First-principles data

rock-salt titanium mononitride, at 6 GPa / PBEsol / theoretical band gap Eg 0.00 eV [observed: TiN (rock-salt (B1), Fm-3m) at ambient pressure: band gap = 0 eV (a metal, no gap)]
tetragonal LiTlSe2 (I-42d, #122) / PET-OMAD-S (machine-learned potential) / average volume per atom 26.8 Å^3/atom